BiTeCl, two-dimensional structure, εxx = +1.6%, other strain components zero, x ∥ shortest lattice vector; GGA-PBEsol; ΔE vs. the undeformed cell: 0.834 meV/atom; σ2D (uniaxial, tensile positive): 0.479 N/m
1T-HfSe2, under biaxial strain of -3% in the (0001) plane, other dimensions fixed; PET-MAD-S 1.6+D3(BJ) (machine-learned potential); ΔE vs. the undeformed cell: 20.84 meV/atom; mean in-plane stress σ∥ (positive = tensile): -4.749 GPa
rock-salt SnSb (space group Fm-3m), +2% biaxial strain in the (001) plane; PET-OMAD-S (machine-learned potential); ΔE vs. the undeformed cell: 8.841 meV/atom; mean in-plane stress σ∥ (positive = tensile): 2.399 GPa
Zn3SeTe2 (space group Cmc21), +3% biaxial strain in the (001) plane; PBE+D3; ΔE vs. the undeformed cell: 14.91 meV/atom; mean in-plane stress σ∥ (positive = tensile): 2.747 GPa
tetragonal Pb2SeTe (space group P4mm, No. 99), uniaxial strain ε = +1% along [001]; MACE-MPA-0 (machine-learned potential); ΔE vs. the undeformed cell: 0.573 meV/atom; axial stress under uniaxial loading (tensile positive): 0.538 GPa
orthorhombic CoSe (space group Cmcm, No. 63), -2% biaxial strain parallel to (001); MACE-MPA-0 (machine-learned potential); ΔE vs. the undeformed cell: 8.611 meV/atom; mean in-plane stress σ∥ (positive = tensile): -4.534 GPa
orthorhombic ZrHfO4 (space group Cmmm, No. 65), uniaxial strain ε = +3% along [100]; PET-MAD-S 1.6 (machine-learned potential); ΔE vs. the undeformed cell: 13.04 meV/atom; axial stress under uniaxial loading (tensile positive): 10.76 GPa
trigonal GaIn3Te2S2 (space group P3m1, No. 156), under biaxial strain of +1.5% in the (0001) plane, other dimensions fixed; PET-MAD-S 1.6+D3(BJ) (machine-learned potential); ΔE vs. the undeformed cell: 3.648 meV/atom; mean in-plane stress σ∥ (positive = tensile): 1.285 GPa
NaCoCl3 (space group Cmcm), +1.6% biaxial strain in the (001) plane, other dimensions held; MACE-MPA-0 (machine-learned potential); ΔE vs. the undeformed cell: 2.555 meV/atom; mean in-plane stress σ∥ (positive = tensile): 1.145 GPa
hexagonal-diamond Ge, +3% axial strain along [11-20] at fixed cross-section; Tersoff (force field); ΔE vs. the undeformed cell: 9.574 meV/atom; axial stress under uniaxial loading (tensile positive): 4.430 GPa
monoclinic Ti2SrBaO6 (space group Pm, No. 6), under biaxial strain of +2.4% in the (100) plane, other dimensions fixed; MACE-MPA-0 (machine-learned potential); ΔE vs. the undeformed cell: 12.29 meV/atom; mean in-plane stress σ∥ (positive = tensile): 5.794 GPa
tetragonal SnTiSr2O6 (space group I4/m, No. 87), uniaxial strain ε = -1.6% along [001]; GGA-PBEsol; ΔE vs. the undeformed cell: 2.748 meV/atom; axial stress under uniaxial loading (tensile positive): -4.315 GPa